Computed values

Compound; Symmetry; System; Method; Strain energy [meV/atom]; Longitudinal stress in uniaxial tension (+) or compression (−) [GPa]
orthorhombic tridymite (SiO2); C2221, No. 20; uniaxial [100] strain of +0.75%; non-SCC DFTB (tight binding); 0.109; 0.346